Calculated properties

r2SCAN+rVV10 gives InCaTl2Br5 (Cmc21) a Tl 6s PDOS per atom integrated over occupied states of 1.9, an occupied Tl 6s band centre relative to the VBM of -4.17 eV, a Tl 6p PDOS per atom integrated over occupied states of 0.8, an In 5s PDOS per atom integrated over occupied states of 1.9, an occupied In 5s band centre relative to the VBM of -2.46 eV and an In 5p PDOS per atom integrated over occupied states of 0.9. r²SCAN gives MnLaOTe2 (C2/m) a total magnetic moment per atom of 0.82 Bohr magnetons per atom. r2SCAN+U predicts that Ba3Ce2O6 (C2/m) has an electron DOS mass mde of 2.7 mₑ, an effective conduction band density of states (300 K) of 1.1e+20 per cm³, an energy of the next same-spin conduction band above the lowest conduction band of 0.24 eV, a hole effective mass of 11 mₑ, a hole DOS mass mdh of 6.6 mₑ and a 300 K effective density of valence-band states NV of 4.2e+20 per cm³. r²SCAN predicts that Ca4AgSnN2 (Amm2) has an atomic volume of 21.3 Å³ per atom. r2SCAN+rVV10 gives ZnCuTe2 (I-42d) a theoretical E_gap with SO coupling of 0.00 eV. r²SCAN predicts that CuMoZrHf (F-43m) has a N_5d(EF) of Hf in states/(eV·Hf atom) of 0.66, a N_4d(EF) of Zr in states/(eV·Zr atom) of 0.74, a N_4d(EF) of Mo in states/(eV·Mo atom) of 0.58 and a N_3d(EF) of Cu in states/(eV·Cu atom) of 0.16. r²SCAN gives CuPtPdSc (I-4m2) a Cu 3d PDOS per atom integrated over occupied states of 9.8 and a band center ε_3d − EF of occupied Cu states of -2.57 eV. r²SCAN gives Tl3Mg5Rb2 (I4/mmm) a Rb 4p PDOS per atom integrated over occupied states of 6.0, a band center ε_4p − EF of occupied Rb states of -12.72 eV, a Tl 6s PDOS per atom integrated over occupied states of 1.8, a band center ε_6s − EF of occupied Tl states of -6.69 eV, a Tl 6p PDOS per atom integrated over occupied states of 3.3 and a band center ε_6p − EF of occupied Tl states of -1.70 eV.